{"compound": "CaSO4 (calcium sulphate)", "space_group": "F-43m", "method": "DFT (PBE)", "theoretical minimum direct energy gap [eV]": 4.959}
{"compound": "NaLaTi2O6 (sodium lanthanum titanate)", "space_group": "Amm2", "system": "+5.4% shear strain between [010] and [001]", "method": "HSE06 hybrid DFT", "theoretical minimum direct energy gap [eV]": 4.255}
{"compound": "rutile HfO2", "space_group": "P42/mnm", "measured": "HfO2 (phase not stated): smallest direct gap 5.9 eV", "method": "RPBE", "theoretical minimum direct energy gap [eV]": 4.139}
{"compound": "BaAl2ZrO6", "space_group": "R32", "system": "at 4 GPa", "method": "DFT (PBEsol)", "theoretical minimum direct energy gap [eV]": 3.112}